orthorhombic TiSi₂ (titanium disilicide) (space group Fddd), V_Ti–Br complex
functional: RPBE on rescaled r2SCAN geometries
remark: not checked against measurements
base-10 logarithm of the number of vacancies per host atom needed to bind half of the bromine atoms at 100 °C: -35.5
base-10 logarithm of the number of vacancies per host atom needed to bind half of the bromine atoms at 400 °C: -20.0
base-10 logarithm of the number of vacancies per host atom needed to bind half of the bromine atoms at 800 °C: -12.9